Calculated properties

ScAl2N3 (I-4m2)
functional: mBJ
remark: doubtful
directionally averaged hole effective mass (harmonic mean): 2.019 m_e

CsIn4Br5 (I4/m)
functional: WC
directionally averaged hole effective mass (harmonic mean): 0.691 m_e

InGaB2N4 (R3m)
functional: r2SCAN+rVV10+SOC
directionally averaged hole effective mass (harmonic mean): 0.580 m_e

K2CsNbO4 (I-4)
functional: MVS
remark: doubtful
directionally averaged hole effective mass (harmonic mean): 4.165 m_e

AlB4N5 (I-4m2)
functional: TM
remark: doubtful
directionally averaged hole effective mass (harmonic mean): 0.953 m_e

Mg2ZnSeTe2 (I-4m2)
functional: LAK
directionally averaged hole effective mass (harmonic mean): 0.435 m_e

BaAl2Se4 (I4/m)
functional: r2SCAN
directionally averaged hole effective mass (harmonic mean): 0.957 m_e

ScNbO4 (C2/m)
functional: PBEsol
remark: doubtful
directionally averaged hole effective mass (harmonic mean): 5.777 m_e

RbZnAlBr6 (P312)
functional: HSE06
remark: doubtful
directionally averaged hole effective mass (harmonic mean): 1.496 m_e

PbZnSSe (P63mc)
functional: r2SCAN-L
directionally averaged hole effective mass (harmonic mean): 0.539 m_e

KRhS2 (R-3m)
functional: r2SCAN
directionally averaged hole effective mass (harmonic mean): 1.240 m_e

Cd5ZnS4Te2 (Cm)
functional: PBEsol
directionally averaged hole effective mass (harmonic mean): 0.223 m_e
Voigt–Reuss–Hill shear modulus: 17.24 GPa
modulus of elasticity (Hill average): 46.79 GPa
highest Gamma-point phonon wavenumber of the calculated cell: 297.5 cm⁻¹
ν (Hill average): 0.357
polycrystalline longitudinal sound velocity: 3.841 km/s

YAgO2 (C2/m)
functional: r2SCAN+D3(BJ)-ATM
remark: doubtful
directionally averaged hole effective mass (harmonic mean): 1.010 m_e

Mg3BeSeTe3 (Pmm2)
functional: mBJ
remark: doubtful
directionally averaged hole effective mass (harmonic mean): 0.612 m_e

Ag2ScBO4 (I-4)
functional: r2SCAN
remark: doubtful
directionally averaged hole effective mass (harmonic mean): 1.925 m_e

YCuSnS3 (P21/m)
functional: r2SCAN
directionally averaged hole effective mass (harmonic mean): 0.801 m_e
Voigt–Reuss–Hill shear modulus: 22.70 GPa
modulus of elasticity (Hill average): 58.04 GPa
ν (Hill average): 0.278
polycrystalline longitudinal sound velocity: 4.005 km/s

Bi3SbO2Se4 (Cm)
functional: r2SCAN
directionally averaged hole effective mass (harmonic mean): 0.688 m_e
highest Gamma-point phonon wavenumber of the calculated cell: 544.0 cm⁻¹

AlSiO3 (P-31m)
functional: PBEsol+D3(BJ)
directionally averaged hole effective mass (harmonic mean): 0.827 m_e

InPO4 (I41/amd)
functional: PBEsol
directionally averaged hole effective mass (harmonic mean): 3.808 m_e
Voigt–Reuss–Hill shear modulus: 62.10 GPa
modulus of elasticity (Hill average): 163.8 GPa
elastic stiffness c11: 238.2 GPa
elastic stiffness c12: 39.92 GPa

Li2CdSnS4 (I-42m)
functional: PBEsol
directionally averaged hole effective mass (harmonic mean): 0.567 m_e
Voigt–Reuss–Hill shear modulus: 15.92 GPa
modulus of elasticity (Hill average): 42.23 GPa
elastic stiffness c11: 58.10 GPa
elastic stiffness c12: 41.44 GPa

Ti4PdPt3Ge4 (P-43m)
functional: BEEF-vdW
directionally averaged hole effective mass (harmonic mean): 0.715 m_e
Voigt–Reuss–Hill shear modulus: 50.71 GPa
modulus of elasticity (Hill average): 135.4 GPa
highest Gamma-point phonon wavenumber of the calculated cell: 267.9 cm⁻¹
energy relative to the composition-weighted average of TiPtGe and TiPdGe in their F-43m forms: 0.726 meV atom⁻¹
ν (Hill average): 0.335

Tl2SnPbS3 (Cm)
functional: r2SCAN+rVV10+SOC
remark: doubtful: the gap is so narrow that the bands may be inverted
directionally averaged hole effective mass (harmonic mean): 0.190 m_e

Ag2Al2SSe3 (C2)
functional: OFR2
directionally averaged hole effective mass (harmonic mean): 0.518 m_e

K2Au2ICl3 (Cm)
functional: PBEsol
directionally averaged hole effective mass (harmonic mean): 2.477 m_e
Voigt–Reuss–Hill shear modulus: 2.10 GPa
modulus of elasticity (Hill average): 5.66 GPa
highest Gamma-point phonon wavenumber of the calculated cell: 344.9 cm⁻¹
ν (Hill average): 0.349
polycrystalline longitudinal sound velocity: 1.506 km/s

CrAlCl6 (R-3)
functional: PBEsol+U
directionally averaged hole effective mass (harmonic mean): 0.930 m_e
maximum spin magnetic moment on a single atom: 3.258 Bohr magnetons

SrAc2S2H4 (I4/mmm)
functional: r2SCAN+D3(BJ)-ATM
directionally averaged hole effective mass (harmonic mean): 0.477 m_e

Cd2HgZnTeSe2S (Pm)
functional: r2SCAN
remark: doubtful
directionally averaged hole effective mass (harmonic mean): 0.524 m_e

cubic CsCdCl3
functional: LDA
directionally averaged hole effective mass (harmonic mean): 0.525 m_e

MgGeO2 (P63mc)
functional: MVS
directionally averaged hole effective mass (harmonic mean): 1.074 m_e

TiPt2S2Se4 (Cm)
functional: r2SCAN+D3(BJ)
directionally averaged hole effective mass (harmonic mean): 0.614 m_e

Ba4P2IBr (P2/m)
functional: PBEsol
remark: doubtful
directionally averaged hole effective mass (harmonic mean): 1.285 m_e

Pb7Se6Te (R3m)
functional: LDA
directionally averaged hole effective mass (harmonic mean): 0.572 m_e